Calculations on La2NiIr4As3 (space group P-4m2) with r²SCAN yield a La 5d partial density of states at the Fermi level per eV per La atom of 0.30, a La 4f partial density of states at the Fermi level per eV per La atom of 0.060, a Ni 3d partial density of states at the Fermi level per eV per Ni atom of 0.95, an Ir 5d partial density of states at the Fermi level per eV per Ir atom of 0.31, an As 4s partial density of states at the Fermi level per eV per As atom of 0.013 and an As 4p partial density of states at the Fermi level per eV per As atom of 0.14.

With r²SCAN, we obtain for VTa4Si3 (space group I4/mcm) a Ta 5d partial density of states at the Fermi level per eV per Ta atom of 0.52, a V 3d partial density of states at the Fermi level per eV per V atom of 0.64 and a Si 3p partial density of states at the Fermi level per eV per Si atom of 0.10.

With r²SCAN, we obtain for Sn4Zn3AuBa2 (space group P-4m2) a Ba 5d partial density of states at the Fermi level per eV per Ba atom of 0.27, an Au 5d partial density of states at the Fermi level per eV per Au atom of 0.11, a Zn 3d partial density of states at the Fermi level per eV per Zn atom of 0.008, a Sn 5s partial density of states at the Fermi level per eV per Sn atom of 0.029 and a Sn 5p partial density of states at the Fermi level per eV per Sn atom of 0.41.

Calculations on Tl3CoCl6 (space group Cmc21) with r²SCAN+U+rVV10 yield a Tl 6s partial density of states at the Fermi level per eV per Tl atom of 0.55, a Tl 6p partial density of states at the Fermi level per eV per Tl atom of 0.043, a Co 3d partial density of states at the Fermi level per eV per Co atom of 0.19 and a Cl 3p partial density of states at the Fermi level per eV per Cl atom of 0.43.

With r²SCAN, we obtain for AgBa4 (space group Pm-3m) a Ba 5d partial density of states at the Fermi level per eV per Ba atom of 0.71 and an Ag 4d partial density of states at the Fermi level per eV per Ag atom of 0.016.

With r²SCAN, we obtain for Zn15Ru2Ca2 (space group R-3m) a Ca 3d partial density of states at the Fermi level per eV per Ca atom of 0.48, a Ru 4d partial density of states at the Fermi level per eV per Ru atom of 1.21 and a Zn 3d partial density of states at the Fermi level per eV per Zn atom of 0.010.

With r²SCAN+rVV10, we obtain for Bi2Ag2Ba (space group P4/nmm) a Ba 5d partial density of states at the Fermi level per eV per Ba atom of 0.24, an Ag 4d partial density of states at the Fermi level per eV per Ag atom of 0.077, a Bi 6s partial density of states at the Fermi level per eV per Bi atom of 0.021 and a Bi 6p partial density of states at the Fermi level per eV per Bi atom of 0.51.

With r²SCAN, we obtain for ordered Pd3In0.75Ga0.25 (space group P4/mmm) a Pd 4d partial density of states at the Fermi level per eV per Pd atom of 0.74, an In 5s partial density of states at the Fermi level per eV per In atom of 0.18, an In 5p partial density of states at the Fermi level per eV per In atom of 0.16, a Ga 4s partial density of states at the Fermi level per eV per Ga atom of 0.20 and a Ga 4p partial density of states at the Fermi level per eV per Ga atom of 0.15.

Calculations on ZnAu3Pd4 (space group I4/mmm) with r²SCAN yield a Pd 4d partial density of states at the Fermi level per eV per Pd atom of 0.60, an Au 5d partial density of states at the Fermi level per eV per Au atom of 0.18 and a Zn 3d partial density of states at the Fermi level per eV per Zn atom of 0.010.

With r²SCAN, we obtain for Ni4ZrHf2As4 (space group Pm) a Hf 5d partial density of states at the Fermi level per eV per Hf atom of 0.21, a Zr 4d partial density of states at the Fermi level per eV per Zr atom of 0.26, a Ni 3d partial density of states at the Fermi level per eV per Ni atom of 0.17, an As 4s partial density of states at the Fermi level per eV per As atom of 0.006 and an As 4p partial density of states at the Fermi level per eV per As atom of 0.069.

Calculations on Ni5Se8 (space group F-43m) with r²SCAN yield a Ni 3d partial density of states at the Fermi level per eV per Ni atom of 0.54 and a Se 4p partial density of states at the Fermi level per eV per Se atom of 0.47.

Calculations on Ni3ScC (space group Pm-3m) with r²SCAN yield a Sc 3d partial density of states at the Fermi level per eV per Sc atom of 0.40, a Ni 3d partial density of states at the Fermi level per eV per Ni atom of 0.66 and a C 2p partial density of states at the Fermi level per eV per C atom of 0.44.

Calculations on In4Zn3AgLa2 (space group P-4m2) with r²SCAN yield a La 5d partial density of states at the Fermi level per eV per La atom of 0.68, a La 4f partial density of states at the Fermi level per eV per La atom of 0.088, an Ag 4d partial density of states at the Fermi level per eV per Ag atom of 0.058, a Zn 3d partial density of states at the Fermi level per eV per Zn atom of 0.010, an In 5s partial density of states at the Fermi level per eV per In atom of 0.037 and an In 5p partial density of states at the Fermi level per eV per In atom of 0.32.

With r²SCAN+rVV10, we obtain for BaSrIrGe (space group R3m) a Ba 5d partial density of states at the Fermi level per eV per Ba atom of 0.77, a Sr 4d partial density of states at the Fermi level per eV per Sr atom of 0.63, an Ir 5d partial density of states at the Fermi level per eV per Ir atom of 0.83, a Ge 4s partial density of states at the Fermi level per eV per Ge atom of 0.072 and a Ge 4p partial density of states at the Fermi level per eV per Ge atom of 0.71.

Calculations on Sn4Ag4Pr3 (space group Immm) with r²SCAN yield a Pr 5d partial density of states at the Fermi level per eV per Pr atom of 0.37, an Ag 4d partial density of states at the Fermi level per eV per Ag atom of 0.038, a Sn 5s partial density of states at the Fermi level per eV per Sn atom of 0.012 and a Sn 5p partial density of states at the Fermi level per eV per Sn atom of 0.20.

Calculations on Cr3Ca3N5 (space group P-1) with r²SCAN yield a Ca 3d partial density of states at the Fermi level per eV per Ca atom of 0.12, a Cr 3d partial density of states at the Fermi level per eV per Cr atom of 0.51 and a N 2p partial density of states at the Fermi level per eV per N atom of 0.085.